NaCdOF in P4/mmm
functional: DFT (r2SCAN)
E_f: -2.1 eV per atom

Ba3Ag2AuSb3 in Cmcm
functional: DFT-PBE
mass density: 6.84 g/cm3
energy relative to competing phases: 3 meV/atom
cohesive energy: 3.27 eV per atom
N(EF): 0.015 per eV per atom

stibnite-type BiSbSe3
functional: hybrid DFT (HSE06)
theoretical bandgap energy: 1.4 eV

AgZnF5 in P-1
functional: DFT (r2SCAN)
theoretical Eg (direct): 1.07 eV

LiBeN in P4/nmm
functional: DFT-PBE
mass density: 2.28 g/cm3
cohesive energy: 4.38 eV per atom

CsMnScSe3 in Cmcm
functional: r2SCAN+rVV10
mass density: 4.65 g/cm3
energy relative to competing phases: 10 meV/atom
cohesive energy: 4.35 eV per atom

Sr3GaP3 in Cmce
functional: r2SCANh
theoretical Eg (direct): 1.50 eV
mass density: 3.78 g/cm3
energy relative to competing phases: -51 meV/atom

CsAu3Se2 in P-3m1
functional: HSEsol
theoretical bandgap energy: 2.5 eV

TlYF6 in Amm2
functional: optB86b-vdW
theoretical bandgap energy: 2.3 eV

CsCeCuTe3 in Cmcm
functional: DFT-PBE
magnetic moment: 0.0 μ_B/atom

NiFe2O4 (NFO) in Imma
functional: r2SCAN+U
V/N: 11 Å³ per atom

HgSiO2 in P6/mmm
functional: DFT (r2SCAN)
V/N: 19 Å³ per atom